{"compound": "TiP-type ZrAs", "space_group": "P63/mmc", "system": "Si substituting for As (site 1 of 2), 1 in 16", "method": "MACE-MPA-0 (machine-learned potential)", "substitution energy E_sub [eV]": 0.7}